r²SCAN gives a Ga atom (bonded to 4 O; 3.98 Å from the defect) at interstitial H (charge -1; as a hydroxyl; nearest metals Ga at 2.3 Å, Ga at 2.4 Å, Ga at 2.4 Å, Zn at 2.7 Å and Ga at 3.1 Å) in amorphous ternary oxide containing gallium and zinc in a mole ratio of 5 to 1 (remark: not checked against measurements; a learned potential made the glass; metals trap two of the electrons; includes a lasting rearrangement of the glass; without the cell's charged background, about 0.2 eV higher per unit of positive charge; with the core hole its sign may differ) an initial-state Ga 1s binding-energy shift (relative to its element's mean in the defect-free film) of -0.06 eV and an initial-state Ga 1s binding-energy shift (relative to the same atom without the defect) of -0.42 eV.
LAK on r²SCAN geometries gives an O atom (bonded to 1 In, 1 Ga and 1 Zn; 3.16 Å from the defect) at an O vacancy holding two H (charge 0; as two H on metals; the missing O was bonded to 2 In, 1 Ga and 1 Zn; nearest metals In at 2.0 Å, Ga at 2.3 Å, Zn at 2.6 Å, In at 2.6 Å and Zn at 3.5 Å) in amorphous InGaZnO4 with a low mass density of 4.75 g cm⁻³ (remark: such values missed their lab check; a learned potential made the glass; includes a lasting rearrangement of the glass) a quadrupole coupling C_Q of ¹⁷O of 5.83 MHz.
r²SCAN+rVV10 predicts that Cl-covered ZrN(100) at a coverage of 9.5 Cl atoms/nm², starting from the clean surface (0.84 nm² cell) (remark: from a provisional projection) has a mean Cl-Zr ICOHP (added Cl bonded to 1 Zr) of -5.73 eV and a mean Cl-Zr bond order ICOBI (added Cl bonded to 1 Zr) of 1.03.
r²SCAN predicts that the point defect Sc_Y in cubic yttria (space group No. 206) (in its lowest form at each charge) (remark: not checked against measurements) has a relaxation volume (charge -1, Fermi level at the valence band top) of -4.6 Å³ and a relaxation volume (charge -1, Fermi level at the conduction band bottom) of -9.0 Å³.
RPBE on r²SCAN geometries predicts that Cr on Si's site in TiSi2 (space group Cmcm) (the lowest of the inequivalent sites, rich limits set by the pure elements or spontaneous vacancies, ignoring other compounds) (remark: not checked against measurements) has a solution energy (Ti-rich, Cr from bulk Cr) of 0.32 eV and a solution energy (Si-rich, Cr from bulk Cr) of 1.01 eV.
CCSD(T)//ωB97X-D3(BJ) predicts that the gas-phase protolysis SiBr4 + PH3 → PH2SiBr3 + HBr (remark: the same calculation in ωB97M-V missed its lab check on activation energies; its basis overbinds saddles with such heavy atoms, so the barrier is probably too low) has an activation enthalpy at 298 K (from separated reactants, singlet path) of 154.3 kJ/mol.
r²SCAN+rVV10 predicts that a gain peak (mostly the N-H stretch of hydrogen-bonded NH2 bonded to Si; the lower in wavenumber of 2 such) in the infrared difference spectrum (after less before, reacting groups only, field normal to the surface, 20 cm-1 line width) of the step N-Hf(NH2)(NMe2)2* + NH3 → N-Hf(NH2)2(NMe2)* + HNMe2 (earlier: Hf(NMe2)4 binds at N-H and loses NMe2 as HNMe2, then NH3 replaces the grafted group's NMe2 with NH2, releasing HNMe2) on β-Si3N4(0001) with surface densities of 6.0 nm⁻² for NH2 and 6.0 nm⁻² for NH (1.5 nm² cell) (remark: such values missed their lab check in r2SCAN+rVV10; the product may have lower forms) has a harmonic wavenumber of 3363 cm-1.
r²SCAN ΔSCF on r²SCAN+rVV10 geometries predicts that an N atom (bonded to H, C and Si; accepting an H bond from O, donating an H bond to O) of intact adsorbed SiH2(NHtBu)2 on dried a-SiO2 slab with a free OH coverage of 1.4 nm⁻² and strained Si exposed at the surface (coverage 0.69 per nm²) (remark: not checked against measurements; one small patch, and a learned potential made the glass; the surface is metastable, as it has a lower form) has a core-level N 1s binding-energy shift (relative to N bonded to H, C and Si in gaseous SiH2(NHtBu)2) of 1.18 eV, an initial-state part of the N 1s shift (relative to N bonded to H, C and Si in gaseous SiH2(NHtBu)2) of 2.00 eV and a final-state (screening) part of the N 1s shift (relative to N bonded to H, C and Si in gaseous SiH2(NHtBu)2) of -0.82 eV.
HISS gives interstitial O near the Si(001)/Al2O3 interface (0.7 Å into the Si from interface 2, the lower (001) face of Si against Al2O3, bonded to 2 Si at charge 0) (remark: one site in one model; shallow levels aren't counted) a stable charge across the gap of Si of 0.00 e.
HSE06 gives the Mg_Ga–V_Ga pair in β-gallium(III) oxide (on the Ga site with 4 O neighbours at a mean 1.84 Å and the Ga site with 6 O neighbours at a mean 2.00 Å, net spin 2 μB at charge -2 and 1 μB at charge -3, in a metastable form at charge -2) (remark: the pair isn't bound at some charges; an unsure charge correction; the carrier changes its orbital on the way; the host also self-traps holes; its two charges lie on unlike sites; such barriers missed their lab check, and real ones can be far lower) a Marcus capture barrier (hole capture at charge -3) of 0.06 eV.
r²SCAN+rVV10 predicts that ZnEt2 adsorbed on fluorinated α-Al2O3(1-102), with 8.2 terminal F and 8.2 bridging F per nm² (coverage 0.82 per nm², intact) (remark: not checked against measurements; the surface is metastable, as it has a lower form; at best metastable, as a reacted form is lower in r2SCAN+rVV10) has an adsorption energy (negative if bound) of -0.52 eV.
r²SCAN gives interstitial Y in Si-rich a-SiN:H (13 at.% H) (charge +1, mean over cells' lowest sites) (remark: this method missed its lab check; the glass is a bond-switching model) a distance from Y to its nearest atom of 2.10 Å.
RPBE predicts that Mn diffusion along the coincidence interface of Cu(001) with TiN(001) (matched at 13:9 surface cells, rotated by 33.7°, TiN strained by 1.5% and 1.5%) (remark: the same calculation in r2SCAN missed its lab check; an idealized interface; may depend on the cell's width) has a migration barrier of the pair of substitutional Mn and a vacancy on Cu sites (along [110]) of 1.14 eV, a migration barrier of the pair of substitutional Mn and a vacancy on Cu sites (along [-110]) of 1.14 eV, a migration barrier of the Mn interstitial or interstitialcy (along [110]) of 1.23 eV and a migration barrier of the Mn interstitial or interstitialcy (along [-110]) of 1.23 eV.
r²SCAN predicts that an O atom (bonded to 2 Ga and 1 Zn; 1.71 Å from the defect) at interstitial H (charge +1; as a hydroxyl; nearest metals Zn at 2.3 Å, Ga at 2.6 Å, Ga at 2.6 Å, Zn at 2.6 Å and Zn at 2.7 Å) in amorphous ternary oxide containing gallium and zinc in a mole ratio of 1 to 1 (remark: such values missed their lab check; a learned potential made the glass) has a quadrupole coupling C_Q of ¹⁷O of 4.75 MHz and a field-gradient asymmetry η of 0.43.
binary-encounter-Bethe (BEB) theory on G0W0 levels//ωB97X-D3(BJ) predicts that gaseous CrO2F2 (name: difluorodioxochromium) (remark: not checked against measurements) has an electron-impact ionization rate coefficient (Maxwellian electrons, kT = 2 eV) of 2.9e-17 m³/s, an electron-impact ionization rate coefficient (Maxwellian electrons, kT = 3 eV) of 4.5e-16 m³/s, an electron-impact ionization rate coefficient (Maxwellian electrons, kT = 5 eV) of 4.8e-15 m³/s and an electron-impact ionization rate coefficient (Maxwellian electrons, kT = 10 eV) of 3.6e-14 m³/s.
ωB97X-D3(BJ) predicts that the gas-phase oxygen transfer Ir(Me-amd)(CO)2 + N2O → IrO(Me-amd)(CO)2 + N2 (Me-amd: N,N'-dimethylacetamidinate) has a reaction entropy at 298 K and 1 bar of -1.0 J/(mol K) and a zero-point contribution to the reaction enthalpy of -8.0 kJ/mol.
r²SCAN+rVV10 gives a single Na adatom on Si(100)-(2×1), with one OH and one H on each dimer, and every OH on the same side of the row (remark: this method missed its lab check on barriers; may depend on the cell and k-mesh) a hopping diffusion barrier in the easiest direction of 0.412 eV and a hopping diffusion barrier in the second easiest direction of 0.902 eV.
r²SCAN on r²SCAN+rVV10 geometries predicts that a free-standing (001) film of 6 cation layers cut from polar orthorhombic (Pca21) ZrO2 (polar axis c, 1×2 cell, with 2 × (OH⁻ added on the positive face and H⁺ added on the negative face), doped with 1 Zn for Zr and 1 O vacancy per 53 Å² cell, dopants in the middle layers) (remark: not checked against measurements; the doped film is only metastable; includes a rearrangement of a face) has a solution energy (taking up wurtzite ZnO and giving off monoclinic ZrO2) of 0.712 eV per Zn.
RPBE on r²SCAN+rVV10 geometries predicts that a short-circuited W(110)/ZrO2(001)/W(110) capacitor with a polar Pca2_1 film (8 cation planes thick, bcc W strained to fit the film, abrupt single-domain model, polarization counted from cubic fluorite, with 1/2 F added for each outermost cation at its top interface, polarized away from the top interface) (remark: not checked against measurements; includes any change in the interface's reconstruction) has an energy change from the stoichiometric interface (relative to F2 at 0 K, uncorrected) of -3.38 eV per F added.
rev-vdW-DF2 predicts that Hf(NH2)I3(ads) → Hf(NH2)I2(ads) + I(ads) on HfN(100) with mixed Hf/N termination (remark: this method missed its lab check) has an activation barrier from the adsorbed reactant of 0.67 eV.
harmonic transition-state theory on r²SCAN+rVV10//rev-vdW-DF2 gives the reaction Si2Cl6* → SiCl2SiCl3* + Cl* on Si-terminated NbSi2(10-12) precovered with 6.5 CH3 per nm² (1.53 nm² cell) (remark: the same calculation in rev-vdW-DF2 missed its lab check on clean surfaces' barriers; the surface itself rearranges; the layer rearranges into a higher form than its reference, and a lower one may exist; may include a further rebuilding of the surface; no saddle, and the path may rise further; may be too fast, as any rise to the separated fragments isn't counted) a log10 of the forward rate constant in s⁻¹ (200 °C) of -9.2, a log10 of the forward rate constant in s⁻¹ (300 °C) of -5.6 and a log10 of the forward rate constant in s⁻¹ (400 °C) of -3.1.
r²SCAN gives a Ga atom (bonded to 4 O; to 5 O without the defect; 2.38 Å from the defect) at an O vacancy (charge +2; the missing O was bonded to 1 Ga and 2 Zn; nearest metals Ga at 2.4 Å, Zn at 2.7 Å, Zn at 2.7 Å, Zn at 2.7 Å and Zn at 2.8 Å) in amorphous ternary oxide containing gallium and zinc in a mole ratio of 1 to 5 (remark: not checked against measurements; a learned potential made the glass; without the cell's charged background, about 0.2 eV higher per unit of positive charge; with the core hole its sign may differ) an initial-state Ga 1s binding-energy shift (relative to its element's mean in the defect-free film) of 0.46 eV and an initial-state Ga 1s binding-energy shift (relative to the same atom without the defect) of 0.38 eV.
PBEsol ΔSCF on HSE06 geometries gives an O atom (bonded to 3 Ga at 1.87 to 1.99 Å; 2.9 Å from the defect's centre; 3.1 Å into the β-Ga2O3 from the interface) at an O vacancy (charge +2; 3.1 Å into the β-Ga2O3 from the interface) in a stack of β-phase Ga2O3(-201) with an amorphous Al2O3 overlayer (remark: atoms' shifts narrowly missed their lab check; one small model of the interface; the glass has partly ordered) a core-level O 1s binding-energy shift (relative to the mean line inside the β-Ga2O3 without the defect) of 0.64 eV, an initial-state part of the O 1s shift (relative to the mean line inside the β-Ga2O3 without the defect) of 0.63 eV and a final-state (screening) part of the O 1s shift (relative to the mean line inside the β-Ga2O3 without the defect) of 0.01 eV.
HSE06 gives a Ga vacancy with 2 extra H atoms near the Al2O3/GaN(0001) interface (0.8 Å into the GaN from interface 1, the Ga face, (0001), of GaN against Al2O3) (remark: one site in one model; shallow levels aren't counted; includes a wider rearrangement of the stack) a stable charge with the Fermi level at the VBM of GaN of 5 e and a stable charge with the Fermi level at the CBM of GaN of -1 e.